tin on the niobium sublattice at the 180-degree (11-20) domain wall in R3c-phase LiNbO₃, the Y wall, charge -1, defect at (0, 0, 0) of the non-polar parent's rhombohedral cell, one defect per 82 Å² of wall by r²SCAN+rVV10 -> shortest tin bond at the most stable domain-wall position 2.02 angstrom, Bader charge of Sn at its most stable site at the domain wall 2.63 e, d_min(Sn) in the preferred domain 2.01 angstrom, Bader charge on Sn in the energetically favoured domain 2.62 e
Sn_Ti substitutional defect at the 180° DW on (100) in tetragonal BaTiO₃, with a and b clamped to SrTiO3, charge 0, defect at (0.5, 0.5, 0.5) of the non-polar parent's cell, one defect per 65 Å² of wall by r²SCAN+rVV10 -> shortest tin bond at the most stable domain-wall position 2.01 angstrom, Bader charge of Sn at its most stable site at the domain wall 2.57 e, d_min(Sn) in the preferred domain 2.01 angstrom, Bader charge on Sn in the energetically favoured domain 2.57 e